Simulation summary

* a-InGaZnO4, Ga atom (bonded to 5 O; 3.97 Å from the defect) at an O vacancy (charge +2; the missing O was bonded to 2 In and 1 Ga; nearest metals Ga at 2.4 Å, In at 2.5 Å, In at 2.5 Å, Ga at 3.0 Å and Zn at 3.1 Å): LAK on r2SCAN geometries (remark: such values missed their lab check; a learned potential made the glass) ⁷¹Ga QCC (C_Q) -11.5 MHz